Calculated properties

At the MACE-MPA-0+D3(BJ) (machine-learned potential) level, monoclinic Ca<sub>5</sub>S<sub>4</sub>Se [C2/m, no. 12] shows a frequency of the lowest Γ-point optical mode (negative values denote imaginary frequencies) of 97.27 cm^-1.
According to rVV10, an yttrium substitutional on niobium in trigonal V<sub>2</sub>WNbS<sub>8</sub> [P3m1, no. 156] (1-in-4 replacement) has a D(E) averaged from about 0.4 eV below to about 0.4 eV above E<sub>F</sub> of 0.371 states/eV per atom, a spin polarisation in the vicinity of the Fermi level of -26.81 %, a net μ<sub>spin</sub> per cell of 7.068 μ_B and a largest local magnetic moment (spin contribution) of 0.844 μ_B.
According to r2SCAN, Nb3Mo13 [Pm-3m] has a cell parameter a of 6.349 Å, a mass density of 9.899 g/cc, a mean nearest-neighbor separation of 2.742 Å and an average distance between Nb and its 8 nearest neighbours of 2.754 Å.
According to r2SCAN, an arsenic substitutional on tin in monoclinic SnPt<sub>2</sub>Ca<sub>2</sub> [C2/m, no. 12] (1-in-6 replacement) has a D(E) averaged from about 0.4 eV below to about 0.4 eV above E<sub>F</sub> of 0.409 states/eV per atom.
At the r2SCAN level, a vanadium substitutional on silicon in orthorhombic Hf<sub>2</sub>GeSiO<sub>8</sub> [Cmm2, no. 35] (1-in-4 replacement) shows a substitution energy E<sub>sub</sub> of 0.18 eV.
At the HSE06 level, a neutral Mg antisite on the Eu site in EuMg₂Sb₂ [P-3m1] (30-atom cell, from the pure elements) (remark: doubtful: it includes the strain energy of another functional's geometry) shows an energy of formation of 2.17 eV.
At the vdW-DF level, the (1 1 0) surface plane of tetragonal ZnScMg<sub>2</sub> [P4mm, no. 99] (slab thickness = 4.4 Å) (remark: doubtful: it includes the strain energy of another functional's geometry) shows an E<sub>surf</sub> of 0.95 J m-2.
At the HSE06 level, W substituting for Mo (6-fold site) in Mo3C2Si [P63/mmc] (1 in 24) (remark: doubtful: the cells may differ in a second way, such as a distortion that only some of them made, so their differences needn't come from the stated change) shows a D(E) averaged from about 0.4 eV below to about 0.4 eV above E<sub>F</sub> of 0.487 states/eV per atom.
At the HISS level, trigonal Na<sub>2</sub>K<sub>3</sub>RbAs<sub>2</sub> [P3m1, no. 156] shows a theoretical VBM–CBM gap of 0.94 eV.
According to r2SCAN, a magnesium substitutional on copper in rhombohedral CuBa<sub>2</sub>O<sub>2</sub>F [R-3m, no. 166] (1-in-7 replacement) has a cell parameter a of 4.211 Å, a c-axis length of 25.41 Å, a mean distance between the dopant and its 2 nearest neighbours of 1.878 Å and a change in cell volume per atom of 0.769 %.
According to HSEsol, a platinum substitutional on iridium (next to 6 Ir, 2 Ru and 5 Si) in orthorhombic Ir<sub>3</sub>RuSi<sub>2</sub> [Pmc2<sub>1</sub>, no. 26] (1-in-12 replacement) has a D(E) averaged from about 0.4 eV below to about 0.4 eV above E<sub>F</sub> of 0.292 states/eV per atom.
According to GAM, an aluminum substitutional on mercury (site 2 of 2) in tetragonal ZnHg<sub>3</sub>Se<sub>4</sub> [I-42m, no. 121] (1-in-12 replacement) has a substitution energy E<sub>sub</sub> of -0.16 eV.